DFT results

Calculations on the transition state of the gas-phase reaction HfCpCl3 + cyclo[NHSiH2NHSiH2] → Hf(NHSiH2NHSiH2(cyclo[CHCHCHCHCH]))Cl3 (singlet path; second reactant: a molecular model of a silazane ring of two Si; surface modeled: silicon nitride) with ωB97X-D3(BJ) (remark: another of the model's groups binds in the highest saddle, which may lie too low) yield a magnitude of the imaginary frequency of 90 cm-1, a Hf-Si distance (additional bond between the two reactants) of 2.92 Å, a Hf-Si Mayer bond order (additional bond between the two reactants) of 0.25, a Hf-H distance (additional bond between the two reactants) of 2.17 Å, a Hf-H Mayer bond order (additional bond between the two reactants) of 0.24 and a C-Si distance (additional bond between the two reactants) of 2.50 Å.
With HSE06+D3(BJ)//r²SCAN+rVV10, we obtain for a 6-atom Ru cluster on β-Si3N4(10-10) with 4.5 NH2 and 4.5 NH per nm² (lowest form found, unreacted with the surface) (remark: the same calculation in r2SCAN+rVV10 missed its lab check; may include a change of the surface itself; rests on an intact structure that is metastable against reacting with the surface) a binding energy per atom against isolated adatoms (positive if bound) of 1.97 eV.
With RPBE on r²SCAN+rVV10 geometries, we obtain for Hf adatom on a free-standing 1H-MoS2 monolayer containing a single top-layer S vacancy (remark: the same calculation in r2SCAN+rVV10 missed its lab check) a binding energy (at its deepest site, against the free atom, positive if bound) of 5.73 eV, an energy relative to the free atom (at the transition state for passing through) of -0.95 eV, an energy relative to an adatom on the pristine sheet (at its deepest site) of -3.79 eV and an energy relative to an adatom on the pristine sheet (at the transition state for passing through) of 0.99 eV.
Calculations on gaseous AlH2(PH3)⁻ (singlet, anion of: dihydrido(phosphine)aluminium) with ωB97X-D3(BJ) yield a Hirshfeld charge on the Al atom of -0.44 e, a Hirshfeld charge on each lone H on the central Al of -0.26 e and a Hirshfeld charge on the phosphine ligand of -0.06 e.